Simulation summary

When a N atom occupying an O lattice site (N_O) in bixbyite indium sesquioxide (Ia-3) (charge +3, spin 1, about C1 symmetry) is calculated with r2SCAN on HSE06 geometries, the sum of In atomic spin populations is 0.05 electrons, the sum of N atomic spin populations is 1.20 electrons and the sum of O atomic spin populations is 0.76 electrons.